r²SCAN gives Al8Cu4Nd (I4/mmm) a volume per atom of 15.2 Å^3/atom.
r²SCAN predicts that Sn4Ca3SrO12 (Pm) has a volume per atom of 12.6 Å^3/atom.